Compound	Space group	Functional	Average Bader volume per Sr atom [Å^3]	Average Bader volume per Pd atom [Å^3]	Average Bader volume per Sn atom [Å^3]	Average Bader volume per Si atom [Å^3]
tetragonal SrPdSnSi2	I4mm	r2SCAN	18.8	22.7	25.9	19.7